a-Ga-Zn-O (cation ratio Ga:Zn = 1:5), Zn atom (with a share of the trapped electrons; neighbours O at 1.92 and 2.15 Å; nearest metal Zn at 2.45 Å; 2.73 Å from the defect) at interstitial H (charge -1; as a hydroxyl; nearest metals Ga at 2.4 Å, Zn at 2.6 Å, Zn at 2.7 Å, Zn at 2.8 Å and Zn at 2.8 Å) / r2SCAN ΔSCF (remark: not checked against measurements; a learned potential made the glass; metals trap two of the electrons, and in HSE06 such forms are almost never as stable as charge +1; includes a lasting rearrangement of the glass; without the cell's charged background, about 0.2 eV higher per unit of positive charge) / EB(Zn 2p) − ⟨EB(Zn 2p, defect-free film)⟩: 0.10 eV
a single Ti adatom on bare RuAl(110), unreacted with the surface / RPBE (remark: the same calculation in r2SCAN+rVV10 missed its lab check) / Eb = E_slab + E_atom − E_slab+atom: 5.37 eV